First-principles data

Q: What does GGA-PBEsol give for ordered TaGe0.5Si1.5 (P4mm, tetragonal) (lattice parameters set to W2GeSi3 values)?
A: The mean nearest-neighbour distance is 2.605 Å and the average Ta-site bond length (10 nearest neighbors) is 2.638 Å.

Q: What does GGA-PBEsol give for hcp Hf (sheared by +4.5% between the [1-100] and [11-20] axes)?
A: The mean nearest-neighbour distance is 3.087 Å, the d_min(Hf–first shell) is 3.087 Å and the distance from hafnium to the furthest atom in its first coordination sphere is 3.221 Å.

Task: estimate the GGA-PBEsol result for GePb (F-43m, cubic) (lattice parameters set to SnGe values).
Answer: mean nearest-neighbour distance 2.645 Å and average Pb-site bond length (4 nearest neighbors) 2.645 Å

Task: estimate the GGA-PBEsol result for Ga2NbRu (I-4m2, tetragonal) (lattice parameters set to NbRuAl2 values).
Answer: mean nearest-neighbour distance 2.754 Å and average Ga-site bond length (12 nearest neighbors) 2.766 Å

Task: estimate the GGA-PBEsol result for BN (F-43m) (+2.4% uniaxial strain along [110], other dimensions held).
Answer: mean nearest-neighbour distance 1.562 Å, d_min(B–first shell) 1.562 Å and distance from boron to the furthest atom in its first coordination sphere 1.585 Å

Task: estimate the GGA-PBEsol result for γ-CuTi (P4/nmm, tetragonal) (biaxially strained by -3.6% in the (110) plane, cell otherwise fixed).
Answer: mean nearest-neighbour distance 2.475 Å, d_min(Ti–first shell) 2.510 Å and distance from titanium to the furthest atom in its first coordination sphere 3.023 Å

Task: estimate the GGA-PBEsol result for cubic Ca3Cl3P (biaxially strained by +3% in the (001) plane, cell otherwise fixed).
Answer: mean nearest-neighbour distance 2.825 Å, d_min(P–first shell) 2.813 Å and distance from phosphorus to the furthest atom in its first coordination sphere 2.897 Å

Q: What does GGA-PBEsol give for NaSbZn (P4/nmm, tetragonal) (biaxially strained by +2% in the (001) plane, cell otherwise fixed)?
A: The mean nearest-neighbour distance is 2.930 Å, the d_min(Zn–first shell) is 2.767 Å and the distance from zinc to the furthest atom in its first coordination sphere is 2.767 Å.

Q: What does GGA-PBEsol give for O3-NaO2Rh (biaxially strained by +3% in the (11-20) plane, cell otherwise fixed)?
A: The mean nearest-neighbour distance is 2.168 Å, the d_min(Rh–first shell) is 2.078 Å and the distance from rhodium to the furthest atom in its first coordination sphere is 2.094 Å.

Q: What does GGA-PBEsol give for AuCu3-type In3Sc (Pm-3m, cubic) (lattice parameters set to YIn3 values)?
A: The mean nearest-neighbour distance is 3.229 Å and the average Sc-site bond length (12 nearest neighbors) is 3.229 Å.

Task: estimate the GGA-PBEsol result for bcc Mo (sheared by +1.5% between the [110] and [001] axes).
Answer: mean nearest-neighbour distance 2.691 Å, d_min(Mo–first shell) 2.691 Å and distance from molybdenum to the furthest atom in its first coordination sphere 2.729 Å

Q: What does GGA-PBEsol give for Sc2C (P-3m1) (on the lattice of Ta2C)?
A: The mean nearest-neighbour distance is 2.147 Å and the average Sc-site bond length (3 nearest neighbors) is 2.147 Å.

Task: estimate the GGA-PBEsol result for GaHSiSr (P3m1, trigonal) (biaxial ε∥ = -1%, (0001) plane) (remark: doubtful).
Answer: mean nearest-neighbour distance 2.089 Å

Task: estimate the GGA-PBEsol result for B1 SeSr (biaxially strained by -3.6% in the (001) plane, cell otherwise fixed).
Answer: mean nearest-neighbour distance 2.989 Å, d_min(Se–first shell) 2.989 Å and distance from selenium to the furthest atom in its first coordination sphere 3.101 Å

Task: estimate the GGA-PBEsol result for AuIn2 (Fm-3m, cubic) (biaxially strained by +1.6% in the (001) plane, cell otherwise fixed).
Answer: mean nearest-neighbour distance 2.864 Å, d_min(Au–first shell) 2.864 Å and distance from gold to the furthest atom in its first coordination sphere 2.864 Å

Q: What does GGA-PBEsol give for B2Ti (P6/mmm, hexagonal) (lattice parameters set to ZrB2 values)?
A: The mean nearest-neighbour distance is 2.057 Å and the average Ti-site bond length (12 nearest neighbors) is 2.528 Å.

Task: estimate the r²SCAN result for B1 PbS (biaxially strained by +3% in the (001) plane, cell otherwise fixed).
Answer: mean nearest-neighbour distance 2.987 Å, d_min(Pb–first shell) 2.987 Å and distance from lead to the furthest atom in its first coordination sphere 3.077 Å

Task: estimate the r²SCAN result for Se3Te (R-3c, rhombohedral).
Answer: mean nearest-neighbour distance 2.825 Å, unit-cell edge length a 7.072 Å, lattice constant c 13.91 Å and average Se-site bond length (2 nearest neighbors) 2.825 Å

Task: estimate the GGA-PBEsol result for HfN3Ti2 (P-3m1, trigonal) (lattice parameters set to HfZr2N3 values).
Answer: mean nearest-neighbour distance 2.249 Å and average Ti-site bond length (6 nearest neighbors) 2.261 Å

Task: estimate the r²SCAN result for OsC2 (Immm) (on the lattice of OsB2).
Answer: mean nearest-neighbour distance 1.669 Å and average C-site bond length (3 nearest neighbors) 1.913 Å

Q: What does GGA-PBEsol give for NTiW (P3m1, trigonal) (lattice parameters set to TiWC values)?
A: The mean nearest-neighbour distance is 2.091 Å and the average N-site bond length (6 nearest neighbors) is 2.099 Å.

Task: estimate the GGA-PBEsol result for LuS (Fm-3m, cubic) (lattice parameters set to LaS values).
Answer: mean nearest-neighbour distance 2.903 Å and average Lu-site bond length (6 nearest neighbors) 2.903 Å

Q: What does GGA-PBEsol give for S2V3 (R32, rhombohedral) (lattice parameters set to Ni3S2 values)?
A: The mean nearest-neighbour distance is 2.161 Å and the average V-site bond length (8 nearest neighbors) is 2.395 Å.

Task: estimate the GGA-PBEsol result for AlGa2N3 (P-3m1, trigonal) (lattice parameters set to Sc2AlN3 values).
Answer: mean nearest-neighbour distance 2.158 Å and average Ga-site bond length (6 nearest neighbors) 2.187 Å

Task: estimate the GGA-PBEsol result for O4PSc (I4_1/amd, tetragonal) (lattice parameters set to YPO4 values).
Answer: mean nearest-neighbour distance 1.692 Å and average Sc-site bond length (8 nearest neighbors) 2.307 Å

Q: What does GGA-PBEsol give for CoSbZr (F-43m, cubic) (lattice parameters set to TiCoSb values)?
A: The mean nearest-neighbour distance is 2.519 Å and the average Zr-site bond length (4 nearest neighbors) is 2.519 Å.

Q: What does GGA-PBEsol give for Ag2Y (I4/mmm, tetragonal) (lattice parameters set to ScAg2 values)?
A: The mean nearest-neighbour distance is 2.849 Å and the average Y-site bond length (10 nearest neighbors) is 2.902 Å.

Task: estimate the GGA-PBEsol result for BaGa2H2 (P-3m1, trigonal) (remark: doubtful).
Answer: mean nearest-neighbour distance 1.880 Å

Task: estimate the GGA-PBEsol result for RuIr (P4/mmm) (on the lattice of NbIr).
Answer: mean nearest-neighbour distance 2.784 Å and average Ru-site bond length (12 nearest neighbors) 2.803 Å

Q: What does GGA-PBEsol give for B1 NZr (biaxially strained by -2.25% in the (001) plane, cell otherwise fixed)?
A: The mean nearest-neighbour distance is 2.225 Å, the d_min(Zr–first shell) is 2.225 Å and the distance from zirconium to the furthest atom in its first coordination sphere is 2.276 Å.

Task: estimate the GGA-PBEsol result for SrGaGeH (P3m1) (remark: doubtful).
Answer: mean nearest-neighbour distance 2.110 Å

Task: estimate the GGA-PBEsol result for cubic O3Re (Pm-3m, cubic) (biaxially strained by -3% in the (111) plane, cell otherwise fixed).
Answer: mean nearest-neighbour distance 1.836 Å, d_min(Re–first shell) 1.836 Å and distance from rhenium to the furthest atom in its first coordination sphere 1.836 Å